Calculated properties

[LAK] LaPd (Cmcm, orthorhombic), r²SCAN meta-GGA geometry, axes labelled b, c, a from longest to shortest: ρ₀λ product along a (constant mean free path approximation) = 13.0 ×10⁻¹⁶ Ω m², ρ₀λ product along b (constant mean free path approximation) = 17.5 ×10⁻¹⁶ Ω m², resistivity–mean free path product for transport along c, constant-λ approximation = 9.38 ×10⁻¹⁶ Ω m², ρ×λ figure of merit (constant mean free path, from the isotropic average of the conductivity tensor) = 12.5 ×10⁻¹⁶ Ω m²
[r2SCAN + spin-orbit coupling] L12 Al3Zr (Pm-3m) (remark: not checked against measurements): ρλ at constant λ = 9.73 ×10⁻¹⁶ Ω m²
[LAK] MoCo2B4 (Immm, orthorhombic), structure optimized with r2SCAN, axes chosen so that c > b > a: ρ₀λ product along a (constant mean free path approximation) = 14.2 ×10⁻¹⁶ Ω m², ρ₀λ product along b (constant mean free path approximation) = 11.2 ×10⁻¹⁶ Ω m², resistivity–mean free path product for transport along c, constant-λ approximation = 22.6 ×10⁻¹⁶ Ω m², ρ×λ figure of merit (constant mean free path, from the isotropic average of the conductivity tensor) = 14.7 ×10⁻¹⁶ Ω m²
[LAK] LaAu2Si2 (I4/mmm), r2SCAN structure: ρ₀λ product along a (constant mean free path approximation) = 18.1 ×10⁻¹⁶ Ω m², resistivity–mean free path product for transport along c, constant-λ approximation = 16.1 ×10⁻¹⁶ Ω m², ρ×λ figure of merit (constant mean free path, from the isotropic average of the conductivity tensor) = 17.4 ×10⁻¹⁶ Ω m²
[r2SCAN + spin-orbit coupling] purple plague (AuAl2) (Fm-3m) (remark: not checked against measurements): ρλ at constant λ = 11.2 ×10⁻¹⁶ Ω m²
[r2SCAN meta-GGA] Rh5Si3 (Pbam), r2SCAN structure, axes c < a < b: ρ₀λ product along a (constant mean free path approximation) = 16.5 ×10⁻¹⁶ Ω m², ρ₀λ product along b (constant mean free path approximation) = 27.6 ×10⁻¹⁶ Ω m², resistivity–mean free path product for transport along c, constant-λ approximation = 15.9 ×10⁻¹⁶ Ω m², ρ×λ figure of merit (constant mean free path, from the isotropic average of the conductivity tensor) = 18.8 ×10⁻¹⁶ Ω m²
[r2SCAN meta-GGA] fluorite-type AuGa2 (remark: not checked against measurements): ρλ at constant λ = 10.5 ×10⁻¹⁶ Ω m²
[HSE06 hybrid DFT] LaRu3Si2 (P6/mmm, hexagonal), r2SCAN-optimized geometry: ρ₀λ product along a (constant mean free path approximation) = 67.4 ×10⁻¹⁶ Ω m², resistivity–mean free path product for transport along c, constant-λ approximation = 19.7 ×10⁻¹⁶ Ω m², ρ×λ figure of merit (constant mean free path, from the isotropic average of the conductivity tensor) = 37.3 ×10⁻¹⁶ Ω m²
[r2SCAN meta-GGA] Hf3Cu4Si4 (Immm, orthorhombic), structure optimized with r2SCAN, axes chosen so that c > b > a: ρ₀λ product along a (constant mean free path approximation) = 22.1 ×10⁻¹⁶ Ω m², ρ₀λ product along b (constant mean free path approximation) = 13.2 ×10⁻¹⁶ Ω m², resistivity–mean free path product for transport along c, constant-λ approximation = 19.8 ×10⁻¹⁶ Ω m², ρ×λ figure of merit (constant mean free path, from the isotropic average of the conductivity tensor) = 17.5 ×10⁻¹⁶ Ω m²
[r2SCAN meta-GGA] PdTl2 (I4/mcm), r2SCAN structure: ρ₀λ product along a (constant mean free path approximation) = 14.0 ×10⁻¹⁶ Ω m², resistivity–mean free path product for transport along c, constant-λ approximation = 18.0 ×10⁻¹⁶ Ω m², ρ×λ figure of merit (constant mean free path, from the isotropic average of the conductivity tensor) = 15.1 ×10⁻¹⁶ Ω m²
[r2SCAN meta-GGA] YPd2O4 (I41/a), r2SCAN structure: ρ₀λ product along a (constant mean free path approximation) = 18.1 ×10⁻¹⁶ Ω m², resistivity–mean free path product for transport along c, constant-λ approximation = 932 ×10⁻¹⁶ Ω m², ρ×λ figure of merit (constant mean free path, from the isotropic average of the conductivity tensor) = 26.9 ×10⁻¹⁶ Ω m²
[r2SCAN meta-GGA] Li2AuTl (F-43m), r2SCAN structure (remark: the lattice has imaginary phonons at 295 K in one or more functionals): ρλ at constant λ = 10.7 ×10⁻¹⁶ Ω m²
[DFT (PBEsol)] La7Ir3 (P6_3mc, hexagonal), r2SCAN-optimized geometry: ρ₀λ product along a (constant mean free path approximation) = 34.0 ×10⁻¹⁶ Ω m², resistivity–mean free path product for transport along c, constant-λ approximation = 20.5 ×10⁻¹⁶ Ω m², ρ×λ figure of merit (constant mean free path, from the isotropic average of the conductivity tensor) = 27.9 ×10⁻¹⁶ Ω m²
[LAK] A15 trimolybdenum silicide, r2SCAN-optimized geometry: ρλ at constant λ = 9.52 ×10⁻¹⁶ Ω m²
[r2SCAN meta-GGA] HfMoSi (Pnma), r2SCAN structure, axes b < a < c: ρ₀λ product along a (constant mean free path approximation) = 20.0 ×10⁻¹⁶ Ω m², ρ₀λ product along b (constant mean free path approximation) = 24.6 ×10⁻¹⁶ Ω m², resistivity–mean free path product for transport along c, constant-λ approximation = 21.4 ×10⁻¹⁶ Ω m², ρ×λ figure of merit (constant mean free path, from the isotropic average of the conductivity tensor) = 21.9 ×10⁻¹⁶ Ω m²
[r2SCAN meta-GGA] LaMgRh (Pnma, orthorhombic), geometry optimized at the r²SCAN level, axis convention b < a < c: ρ₀λ product along a (constant mean free path approximation) = 29.3 ×10⁻¹⁶ Ω m², ρ₀λ product along b (constant mean free path approximation) = 19.0 ×10⁻¹⁶ Ω m², resistivity–mean free path product for transport along c, constant-λ approximation = 43.0 ×10⁻¹⁶ Ω m², ρ×λ figure of merit (constant mean free path, from the isotropic average of the conductivity tensor) = 27.3 ×10⁻¹⁶ Ω m²